Computed values

With r2SCAN+rVV10, we obtain for AsH3 adsorbed on bare α-quartz SiO2(0001), closed by siloxane bridges (coverage 0.70 per nm², intact) a minimum non-bonding separation of adsorbate As from surface O of 3.50 Å and a largest Δr(As–H) upon adsorption of 0.002 Å.